{"formula": "hexagonal ordered Si0.5Ge0.5", "sg": "P63/mmc", "xc": "AM05", "remark": "doubtful: it includes the strain energy of another functional's geometry", "total energy with respect to the R-3m structure [meV/atom]": 263.1}
{"formula": "bcc Sb", "xc": "PET-OMAD-S (machine-learned potential)", "remark": "doubtful: it includes the strain energy of another functional's geometry", "total energy with respect to the R-3m structure [meV/atom]": 157.9}
{"formula": "L10 FeNi", "sg": "P4/mmm", "xc": "LDA (VWN)", "remark": "doubtful: it includes the strain energy of another functional's geometry", "total energy with respect to the R-3m structure [meV/atom]": -99.50}
{"formula": "ZB InP", "xc": "LDA", "total energy with respect to the R-3m structure [meV/atom]": -94.15}